Calculated properties

Calculations on the recoil ejection of H from the surface of Si0.5Ge0.5(100)-(2×1), with one H on each dimer atom (kick 50° from the outward normal at a random open azimuth to the H atom, which has 1 H-Ge bond to the surface and is outermost, 1.22 nm² cell at 0 K, one trajectory after a recoil of 4.046 eV) with r²SCAN molecular dynamics yield an outward normal displacement of H at t = 3.5 fs of 0.53 angstrom, an outward normal displacement of H at t = 10.19 fs of 1.01 angstrom, an outward normal displacement of H at t = 22.13 fs of 1.50 angstrom, an outward normal displacement of H at t = 38.02 fs of 2.01 angstrom and an outward normal displacement of H at t = 56.94 fs of 2.51 angstrom.